First-principles data

Q: What does DFT-r2SCAN give for W₄Mo₄Cr (space group Fmmm)?
A: The plasma energy is 7.10 eV, the root mean square (RMS) electron velocity on the Fermi surface is 7.75 ×10⁵ m/s, the bulk resistivity × electron mean free path is 7.99 ×10⁻¹⁶ Ω m², the plasma frequency along the direction where it is lowest is 6.78 eV, the largest principal plasma frequency is 7.38 eV and the resistivity–mean free path product along the best axis is 7.30 ×10⁻¹⁶ Ω m².